DFT results

Within PET-MAD-S 1.6+D3(BJ) (machine-learned potential), the (110) orthorhombic Cd₂MgTe₃ surface (Cmc2₁) (slab thickness = 9.0 Å) is found to have a surface formation energy of 0.4 J m-2.

Within PET-OMat-S (machine-learned potential), the (110) tetragonal RuMoHf₂ surface (P4/mmm) (slab thickness = 11.4 Å) is found to have a surface formation energy of 2.1 J m-2.

Within LDA, the (11-20) surface of KLaS2 (R-3m) (8.5 Å film) (remark: doubtful: it includes the strain energy of another functional's geometry) is found to have a surface formation energy of 0.8 J m-2.

Within SCAN+rVV10, the (11-20) hexagonal CuSe₂ surface (P6₃/mmc) (slab thickness = 9.5 Å) (remark: doubtful: it includes the strain energy of another functional's geometry) is found to have a surface formation energy of 0.5 J m-2.

the (001) monoclinic V₂Ti₃N₄ surface (C2/m) (slab thickness = 12.4 Å) was studied in HSE06 (remark: doubtful: it includes the strain energy of another functional's geometry), where its surface formation energy equals 2.7 J m-2.

the (110) tetragonal PtRu surface (P4/mmm) (slab thickness = 5.7 Å) was studied in PBEsol, where its surface formation energy equals 2.8 J m-2.

Within HSE06, the (100) tetragonal PtTi₂ScN surface (I4/mcm) (slab thickness = 8.5 Å) (remark: doubtful: it includes the strain energy of another functional's geometry) is found to have a surface formation energy of 2.1 J m-2.

the (110) tetragonal Au₄PdCa₅ surface (P4/mmm) (slab thickness = 10.0 Å) was studied in PET-OMAD-S (machine-learned potential), where its surface formation energy equals 0.6 J m-2.

Within r²SCAN, the (001) surface of Ti5VRh6 (Immm) (12.1 Å film) is found to have a surface formation energy of 2.3 J m-2.

Within r2SCAN+rVV10+SOC, the (100) tetragonal CuAgCaSi₂ surface (I-4m2) (slab thickness = 8.2 Å) is found to have a surface formation energy of 1.4 J m-2.

Within r2SCAN+SOC, the (001) tetragonal AgPtSc surface (P4/nmm) (slab thickness = 8.7 Å) (remark: doubtful: it includes the strain energy of another functional's geometry) is found to have a surface formation energy of 1.5 J m-2.

the (110) tetragonal ordered AlP₀.₅Sb₀.₅ surface (I-42d) (slab thickness = 10.3 Å) was studied in LDA (remark: doubtful: it includes the strain energy of another functional's geometry), where its surface formation energy equals 0.9 J m-2.

The (110) surface of V2MoMn (F-43m) (8.3 Å film) was studied in SevenNet-0 (machine-learned potential), where its surface formation energy equals 2.8 J m-2.

The (110) surface of InGaBi2 (C2/m) (8.5 Å film) was studied in HSE12s (remark: doubtful: it includes the strain energy of another functional's geometry), where its surface formation energy equals 0.4 J m-2.

Within r²SCAN, the (110) surface of ZrNbRu2 (Fm-3m) (6.7 Å film) is found to have a surface formation energy of 2.1 J m-2.

the (010) monoclinic ordered In₀.₆Ga₀.₄P₀.₆Sb₀.₄ surface (Cm) (slab thickness = 6.3 Å) was studied in r²SCAN, where its surface formation energy equals 0.6 J m-2.

Within LDA, the (110) tetragonal In₂Sc₃Mg surface (P4/mmm) (slab thickness = 7.5 Å) (remark: doubtful: it includes the strain energy of another functional's geometry) is found to have a surface formation energy of 1.3 J m-2.

the (11-20) rhombohedral CuPt₂Co₄ surface (R-3m) (slab thickness = 3.9 Å) was studied in PBEsol, where its surface formation energy equals 2.4 J m-2.

Within PBEsol, the (100) orthorhombic SrO₂ surface (Immm) (slab thickness = 6.3 Å) is found to have a surface formation energy of 0.9 J m-2.

the (010) monoclinic HgCu₂GeSSe₃ surface (Cm) (slab thickness = 16.1 Å) was studied in HSE12s (remark: doubtful: it includes the strain energy of another functional's geometry), where its surface formation energy equals 0.4 J m-2.

Within HSE06, the (11-20) hexagonal AlCuNiZr surface (P-6m2) (slab thickness = 4.1 Å) (remark: doubtful: it includes the strain energy of another functional's geometry) is found to have a surface formation energy of 1.9 J m-2.

Within r2SCAN+SOC, the (11-20) trigonal NbAlCN surface (P3m1) (slab thickness = 8.1 Å) (remark: doubtful: it includes the strain energy of another functional's geometry) is found to have a surface formation energy of 1.6 J m-2.

the (001) orthorhombic NiPt₆Mn₂ surface (Fmmm) (slab thickness = 17.4 Å) was studied in r²SCAN (remark: not the ground state), where its surface formation energy equals 2.1 J m-2.

Within PET-OMat-S (machine-learned potential), the (10-10) hexagonal In₃NiCa₃Ge₂ surface (P-62m) (slab thickness = 6.3 Å) is found to have a surface formation energy of 0.8 J m-2.

Within PBEsol, the (11-20) trigonal Cu₅NiRu₂ surface (P3m1) (slab thickness = 6.4 Å) is found to have a surface formation energy of 2.3 J m-2.

Within HSE12, the (010) orthorhombic Ti₃S surface (Cmcm) (slab thickness = 9.2 Å) (remark: doubtful: it includes the strain energy of another functional's geometry) is found to have a surface formation energy of 2.3 J m-2.

Within LDA, the (100) surface of CdHg4SSe4 (I-4m2) (4.3 Å film) (remark: doubtful: it includes the strain energy of another functional's geometry) is found to have a surface formation energy of 0.3 J m-2.

The (100) surface of Ba4Sr3Ca2 (C2/m) (9.0 Å film) was studied in HISS+SOC (remark: doubtful: it includes the strain energy of another functional's geometry), where its surface formation energy equals 0.4 J m-2.

Within SOGGA, the (100) tetragonal Zn₅Au₂Ir surface (I4/mmm) (slab thickness = 8.0 Å) (remark: doubtful: it includes the strain energy of another functional's geometry) is found to have a surface formation energy of 1.4 J m-2.

Within r2SCAN+SOC, the (110) orthorhombic HgAg₂GeS₂Se₂ surface (Fmm2) (slab thickness = 11.5 Å) (remark: doubtful: it includes the strain energy of another functional's geometry) is found to have a surface formation energy of 0.4 J m-2.

the (10-10) hexagonal InAu₂La₃Mg₃ surface (P-62m) (slab thickness = 19.6 Å) was studied in r²SCAN, where its surface formation energy equals 1.0 J m-2.

Within MACE-MPA-0 (machine-learned potential), the (110) surface of Y4CN (Imma) (7.5 Å film) is found to have a surface formation energy of 0.9 J m-2.